Computed values

Sc₂Co₂Zn [#71], (100) face, 11.8 Å thin film by rev-vdW-DF2 -> vacuum work function 4.0 eV
TiCo₂Pt [#123], Au-on-Pt substitution (Au_Pt), 25% Au substitution by r²SCAN+SOC -> DOS near EF (about ±0.4 eV) 0.499 states/eV per atom, net magnetic moment of the simulation cell (spin only) 6.477 Bohr magnetons, highest spin moment of any atom 1.326 Bohr magnetons, maximum magnitude of the site-projected orbital moment 0.063 Bohr magnetons
KFe2Se3 [Cmcm] by DFT-r2SCAN (remark: doubtful: it includes the strain energy of another functional's geometry) -> formation energy from the elements -0.5 eV per atom
LaGa₂Al₄ [#65] by DFT-r2SCAN -> formation energy from the elements -0.3 eV per atom
Rb5Cl4I [C2/m], (100) surface, 13.6 Å film by DFT (LDA) -> electron affinity χ 1.5 eV
CdHgSSe [Cm] by DFT-PBEsol -> formation energy from the elements -0.4 eV per atom
MnNiN₂ [#122], Zn-on-Ni substitution (Zn_Ni), 1 out of 8 by DFT-r2SCAN -> substitution energy E_sub 0.1 eV
Mg₁₂RhIn₃ [#123], neutral interstitial H (Hᵢ), 32-atom supercell, referenced to the pure elements by vdW-DF-cx (remark: doubtful: it includes the strain energy of another functional's geometry) -> E_f -0.1 eV
Pd₃AuSb₈ [#148], Bi-on-Sb substitution (Bi_Sb) (next to 1 Au, 2 Pd and 1 Sb), 1 out of 16 by DFT-r2SCAN -> cell parameter a 9.311 angstrom, lattice constant c 11.44 angstrom, average distance from the dopant site to its 4 nearest neighbors 2.820 angstrom, change in average atomic volume 0.745 %
Sr₄PtAg [#123], Hg-on-Ag substitution (Hg_Ag), 1 out of 4 by DFT-r2SCAN -> DOS near EF (about ±0.4 eV) 0.709 states/eV per atom
L10 VIr [P4/mmm] by DFT-r2SCAN -> DOS near EF (about ±0.4 eV) 1.016 states/eV per atom
Cd4HgZn2S7 [Cm], Sb substituting for S (site 3 of 7), 1 in 21 by DFT-PBEsol -> net magnetic moment of the simulation cell (spin only) 1 Bohr magnetons, highest spin moment of any atom 0.226 Bohr magnetons